DFT results

compound & system & functional & remark & core-electron binding energy shift ΔCEBE of O 1s from the O mean in the defect-free film [eV] \\
\hline
non-crystalline InGaZnO₄ formed by cooling at 3 kelvin per picosecond & O atom (of a hydroxyl; neighbours Ga at 1.95 Å (which has 5 O), In at 2.14 Å (6 O); H at 0.982 Å; 0.98 Å from the defect) at interstitial H (charge +1; as a hydroxyl; nearest metals Ga at 2.3 Å, Ga at 2.7 Å, In at 2.8 Å, Zn at 2.9 Å and In at 3.0 Å) & LAK ΔSCF on r2SCAN geometries & a learned potential made the glass; includes a lasting rearrangement of the glass; without the cell's charged background, about 0.2 eV higher per unit of positive charge & 1.02 \\